{"compound": "hydroxylated MgO(111), with 13.1 bridging OH per nm²", "system": "surface O atom (bonded to 3 Mg, and to Mg of the adsorbate; level with the adsorbate-free surface's top heavy atom) beside the adsorbed product of the step O-Mg(C5H5)* + O3 → O-Mg(C5H5O3)* (earlier: MgCp2 binds at O-H and loses Cp as CpH), coverage 1.09 per nm²", "method": "r2SCAN on r2SCAN+rVV10 geometries", "remark": "the product may have lower forms", "net Bader charge of the oxygen atom in the ground state [e]": -1.62, "q_Bader(O) with the core hole (hole charge included) [e]": -0.89}